{"formula": "Cu2LiSi", "sg": "Fm-3m", "case": "at 10 GPa", "xc": "PET-OMAD-S (machine-learned potential)", "arithmetic mean of the Voigt and Reuss shear moduli [GPa]": 64.76, "VRH-averaged elastic modulus E [GPa]": 170.2, "elastic stiffness c11 [GPa]": 184.9, "elastic stiffness c12 [GPa]": 136.7, "elastic stiffness c44 [GPa]": 122.2, "VRH Poisson's ratio": 0.314}
{"formula": "KAs4O6Br", "sg": "P6/mmm", "case": "on the lattice of KAs4O6Cl", "xc": "HSE06", "theoretical electronic band gap [eV]": 4.24}
{"formula": "MoYRa2O6", "sg": "Fm-3m", "case": "-1.5% biaxial strain in the (001) plane", "xc": "HSE06", "theoretical electronic band gap [eV]": 0.00}
{"formula": "Mn3BeO6", "sg": "R3", "xc": "PBEsol", "arithmetic mean of the Voigt and Reuss shear moduli [GPa]": 89.95, "VRH-averaged elastic modulus E [GPa]": 217.2, "elastic stiffness c11 [GPa]": 330.4, "elastic stiffness c12 [GPa]": 80.27, "elastic stiffness c13 [GPa]": 48.85, "elastic stiffness c33 [GPa]": 165.7}
{"formula": "PbMn4Sr2Ge3", "sg": "Amm2", "xc": "PET-OMat-S (machine-learned potential)", "remark": "without LO-TO splitting", "ω_max(Γ) [cm-1]": 245}
{"formula": "NbSnK2O6", "sg": "Fm-3m", "xc": "PBEsol", "near-Fermi-level density of states (DOS, window half-width ≈ 0.2 eV) [states/eV per atom]": 0.503, "arithmetic mean of the Voigt and Reuss shear moduli [GPa]": 88.94, "VRH-averaged elastic modulus E [GPa]": 224.4, "elastic stiffness c11 [GPa]": 324.8, "elastic stiffness c12 [GPa]": 72.86, "elastic stiffness c44 [GPa]": 70.25}
{"formula": "ordered In0.5Al0.5N", "sg": "P3m1", "case": "-1% biaxial strain in the (11-20) plane", "xc": "HSE06", "theoretical electronic band gap [eV]": 2.15, "lab value": "In0.5Al0.5N (alloy, wurtzite, P63mc): optical gap = 2.56 eV (film, sputtered on sapphire, degenerate n-type 10^20-10^21 cm-3, Burstein-Moss shifted)"}
{"formula": "GaRb3P2O8", "sg": "C2/m", "xc": "MACE-MPA-0 (machine-learned potential)", "cell volume per atom [Å³/atom]": 14.9}